Computed values

Task: estimate the r2SCAN+U result for ScCrAsO<sub>6</sub> [P4<sub>2</sub>nm, no. 102].
Answer: hole effective mass m<sub>h</sub>* in the (001) plane 2.4 m_0 and hole effective mass along [001] 4.0 m_0